| crystal | case | method | remark | result |
|---|---|---|---|---|
| an isolated pair of neutral Co and Pt atoms | lowest electronic state found, head-on collision, by centre-of-mass energy | scalar-relativistic LDA | not checked against measurements | internuclear separation at closest approach for E = 300 eV 0.860 Å; internuclear separation at closest approach for E = 1000 eV 0.650 Å; internuclear separation at closest approach for E = 3000 eV 0.4751 Å |
| isolated neutral Rh–Pb diatomic system | head-on approach along the lowest potential curve found, at the stated c.m. energy | scalar-relativistic r²SCAN | not checked against measurements | internuclear separation at closest approach for E = 1000 eV 0.754 Å; internuclear separation at closest approach for E = 3000 eV 0.554 Å |
| isolated neutral Xe–W diatomic system | head-on approach along the lowest potential curve found, at the stated c.m. energy | scalar-relativistic CCSD(T) | not checked against measurements | internuclear separation at closest approach for E = 300 eV 1.017 Å; internuclear separation at closest approach for E = 1000 eV 0.756 Å |
| isolated neutral Al–Ta diatomic system | head-on approach along the lowest potential curve found, at the stated c.m. energy | scalar-relativistic LDA | not checked against measurements | internuclear separation at closest approach for E = 300 eV 0.775 Å; internuclear separation at closest approach for E = 1000 eV 0.549 Å; internuclear separation at closest approach for E = 3000 eV 0.3812 Å |
| an isolated pair of neutral Mo and Pt atoms | lowest electronic state found, head-on collision, by centre-of-mass energy | scalar-relativistic CCSD(T) | not checked against measurements; lacks spin-orbit coupling, which matters here | internuclear separation at closest approach for E = 1 eV 1.807 Å; internuclear separation at closest approach for E = 3 eV 1.740 Å; internuclear separation at closest approach for E = 10 eV 1.600 Å; internuclear separation at closest approach for E = 30 eV 1.417 Å; internuclear separation at closest approach for E = 100 eV 1.181 Å |
| isolated neutral Ar–Ga diatomic system | head-on approach along the lowest potential curve found, at the stated c.m. energy | scalar-relativistic LDA | not checked against measurements | internuclear separation at closest approach for E = 1000 eV 0.512 Å; internuclear separation at closest approach for E = 3000 eV 0.3403 Å |
| isolated neutral Ru–Xe diatomic system | head-on approach along the lowest potential curve found, at the stated c.m. energy | scalar-relativistic MP2 | not checked against measurements | internuclear separation at closest approach for E = 3000 eV 0.518 Å |
| isolated neutral Ti–In diatomic system | head-on approach along the lowest potential curve found, at the stated c.m. energy | scalar-relativistic ωB97M-V | not checked against measurements | internuclear separation at closest approach for E = 1000 eV 0.605 Å; internuclear separation at closest approach for E = 3000 eV 0.4178 Å |
| isolated neutral Br–Zr diatomic system | head-on approach along the lowest potential curve found, at the stated c.m. energy | scalar-relativistic Hartree-Fock | not checked against measurements | internuclear separation at closest approach for E = 1000 eV 0.628 Å; internuclear separation at closest approach for E = 3000 eV 0.4498 Å |
| isolated neutral Ni–Tc diatomic system | head-on approach along the lowest potential curve found, at the stated c.m. energy | scalar-relativistic LDA | not checked against measurements | internuclear separation at closest approach for E = 1000 eV 0.602 Å; internuclear separation at closest approach for E = 3000 eV 0.4261 Å |
| isolated neutral Rb–Tc diatomic system | head-on approach along the lowest potential curve found, at the stated c.m. energy | scalar-relativistic ωB97M-V | not checked against measurements | internuclear separation at closest approach for E = 1000 eV 0.650 Å; internuclear separation at closest approach for E = 3000 eV 0.4649 Å |
| isolated neutral Al–Te diatomic system | head-on approach along the lowest potential curve found, at the stated c.m. energy | scalar-relativistic LDA | not checked against measurements | internuclear separation at closest approach for E = 1000 eV 0.543 Å; internuclear separation at closest approach for E = 3000 eV 0.366 Å |
| isolated neutral Na–Cd diatomic system | head-on approach along the lowest potential curve found, at the stated c.m. energy | scalar-relativistic CCSD(T) | not checked against measurements | internuclear separation at closest approach for E = 1000 eV 0.506 Å; internuclear separation at closest approach for E = 3000 eV 0.3355 Å |
| isolated neutral Ar–Sc diatomic system | head-on approach along the lowest potential curve found, at the stated c.m. energy | scalar-relativistic PBE0 | not checked against measurements | internuclear separation at closest approach for E = 1 eV 2.263 Å; internuclear separation at closest approach for E = 3 eV 1.937 Å; internuclear separation at closest approach for E = 10 eV 1.611 Å; internuclear separation at closest approach for E = 30 eV 1.303 Å; internuclear separation at closest approach for E = 100 eV 0.964 Å; internuclear separation at closest approach for E = 300 eV 0.720 Å |
| isolated neutral Si–Ir diatomic system | head-on approach along the lowest potential curve found, at the stated c.m. energy | scalar-relativistic ωB97M-V | not checked against measurements; lacks spin-orbit coupling, which matters here | internuclear separation at closest approach for E = 1 eV 1.618 Å; internuclear separation at closest approach for E = 3 eV 1.566 Å; internuclear separation at closest approach for E = 10 eV 1.445 Å; internuclear separation at closest approach for E = 30 eV 1.269 Å; internuclear separation at closest approach for E = 100 eV 1.032 Å; internuclear separation at closest approach for E = 300 eV 0.804 Å |
| isolated neutral Ge–Re diatomic system | head-on approach along the lowest potential curve found, at the stated c.m. energy | scalar-relativistic Hartree-Fock | not checked against measurements; lacks spin-orbit coupling, which matters here | internuclear separation at closest approach for E = 1 eV 2.029 Å; internuclear separation at closest approach for E = 3 eV 1.900 Å; internuclear separation at closest approach for E = 10 eV 1.675 Å; internuclear separation at closest approach for E = 30 eV 1.427 Å; internuclear separation at closest approach for E = 100 eV 1.141 Å |
| an isolated pair of neutral Mo and W atoms | lowest electronic state found, head-on collision, by centre-of-mass energy | scalar-relativistic Hartree-Fock | not checked against measurements | internuclear separation at closest approach for E = 300 eV 0.941 Å; internuclear separation at closest approach for E = 1000 eV 0.711 Å; internuclear separation at closest approach for E = 3000 eV 0.523 Å |
| an isolated pair of neutral P and Fe atoms | lowest electronic state found, head-on collision, by centre-of-mass energy | scalar-relativistic MP2 | not checked against measurements; far from CCSD(T), as second order isn't enough | internuclear separation at closest approach for E = 10 eV 1.316 Å; internuclear separation at closest approach for E = 30 eV 1.109 Å |
| an isolated pair of neutral Al and Sn atoms | lowest electronic state found, head-on collision, by centre-of-mass energy | scalar-relativistic r²SCAN | not checked against measurements | internuclear separation at closest approach for E = 1000 eV 0.536 Å |
| an isolated pair of neutral Sc and Hg atoms | lowest electronic state found, head-on collision, by centre-of-mass energy | scalar-relativistic ωB97M-V | not checked against measurements | internuclear separation at closest approach for E = 1000 eV 0.642 Å; internuclear separation at closest approach for E = 3000 eV 0.4548 Å |
| isolated neutral As–Kr diatomic system | head-on approach along the lowest potential curve found, at the stated c.m. energy | scalar-relativistic Hartree-Fock | not checked against measurements | internuclear separation at closest approach for E = 1 eV 2.771 Å; internuclear separation at closest approach for E = 3 eV 2.324 Å; internuclear separation at closest approach for E = 10 eV 1.765 Å; internuclear separation at closest approach for E = 30 eV 1.437 Å; internuclear separation at closest approach for E = 100 eV 1.110 Å; internuclear separation at closest approach for E = 300 eV 0.839 Å |
| an isolated pair of neutral S and Au atoms | lowest electronic state found, head-on collision, by centre-of-mass energy | scalar-relativistic r²SCAN | not checked against measurements | internuclear separation at closest approach for E = 1000 eV 0.599 Å; internuclear separation at closest approach for E = 3000 eV 0.4205 Å |
| an isolated pair of neutral Sr and Y atoms | lowest electronic state found, head-on collision, by centre-of-mass energy | scalar-relativistic ωB97M-V | not checked against measurements | internuclear separation at closest approach for E = 1000 eV 0.640 Å; internuclear separation at closest approach for E = 3000 eV 0.4592 Å |
| isolated neutral Mn–Pb diatomic system | head-on approach along the lowest potential curve found, at the stated c.m. energy | scalar-relativistic Hartree-Fock | not checked against measurements; lacks spin-orbit coupling, which matters here | internuclear separation at closest approach for E = 1 eV 2.246 Å; internuclear separation at closest approach for E = 3 eV 2.067 Å; internuclear separation at closest approach for E = 10 eV 1.782 Å; internuclear separation at closest approach for E = 30 eV 1.493 Å; internuclear separation at closest approach for E = 100 eV 1.178 Å; internuclear separation at closest approach for E = 300 eV 0.902 Å |
| isolated neutral In–La diatomic system | head-on approach along the lowest potential curve found, at the stated c.m. energy | scalar-relativistic CCSD(T) | not checked against measurements | internuclear separation at closest approach for E = 1 eV 2.332 Å; internuclear separation at closest approach for E = 3 eV 2.160 Å; internuclear separation at closest approach for E = 10 eV 1.895 Å; internuclear separation at closest approach for E = 30 eV 1.605 Å; internuclear separation at closest approach for E = 100 eV 1.271 Å; internuclear separation at closest approach for E = 300 eV 1.001 Å |
| isolated neutral Sn–Ta diatomic system | head-on approach along the lowest potential curve found, at the stated c.m. energy | scalar-relativistic Hartree-Fock | not checked against measurements; lacks spin-orbit coupling, which matters here | internuclear separation at closest approach for E = 1 eV 2.249 Å; internuclear separation at closest approach for E = 3 eV 2.107 Å; internuclear separation at closest approach for E = 10 eV 1.838 Å; internuclear separation at closest approach for E = 30 eV 1.560 Å; internuclear separation at closest approach for E = 100 eV 1.251 Å |
| isolated neutral H–Nb diatomic system | head-on approach along the lowest potential curve found, at the stated c.m. energy | scalar-relativistic CCSD(T) | not checked against measurements | internuclear separation at closest approach for E = 1000 eV 0.1829 Å; internuclear separation at closest approach for E = 3000 eV 0.0973 Å |
| isolated neutral O–Cd diatomic system | head-on approach along the lowest potential curve found, at the stated c.m. energy | scalar-relativistic PBE0 | not checked against measurements | internuclear separation at closest approach for E = 1000 eV 0.4593 Å; internuclear separation at closest approach for E = 3000 eV 0.2972 Å |
| isolated neutral Ag–Pt diatomic system | head-on approach along the lowest potential curve found, at the stated c.m. energy | scalar-relativistic CCSD(T) | not checked against measurements | internuclear separation at closest approach for E = 300 eV 0.985 Å |
| isolated neutral S–In diatomic system | head-on approach along the lowest potential curve found, at the stated c.m. energy | scalar-relativistic ωB97M-V | not checked against measurements | internuclear separation at closest approach for E = 1 eV 1.760 Å; internuclear separation at closest approach for E = 3 eV 1.689 Å; internuclear separation at closest approach for E = 10 eV 1.536 Å; internuclear separation at closest approach for E = 30 eV 1.320 Å; internuclear separation at closest approach for E = 100 eV 1.038 Å; internuclear separation at closest approach for E = 300 eV 0.803 Å |
| isolated neutral Mn–W diatomic system | head-on approach along the lowest potential curve found, at the stated c.m. energy | scalar-relativistic CCSD(T) | not checked against measurements; lacks spin-orbit coupling, which matters here | internuclear separation at closest approach for E = 1 eV 1.684 Å; internuclear separation at closest approach for E = 30 eV 1.246 Å; internuclear separation at closest approach for E = 100 eV 1.036 Å |
| isolated neutral Ti–Ge diatomic system | head-on approach along the lowest potential curve found, at the stated c.m. energy | scalar-relativistic PBE0 | not checked against measurements | internuclear separation at closest approach for E = 1000 eV 0.530 Å; internuclear separation at closest approach for E = 3000 eV 0.3688 Å |